First-principles data

HSEsol gives Ga2Al2SiGeO10 [P1] (remark: doubtful: it includes the strain energy of another functional's geometry) an energy of mixing ΔE_mix (reference states: GaAlGeO5 and GaAlSiO5, both in space group Pc) of 2.629 meV per atom.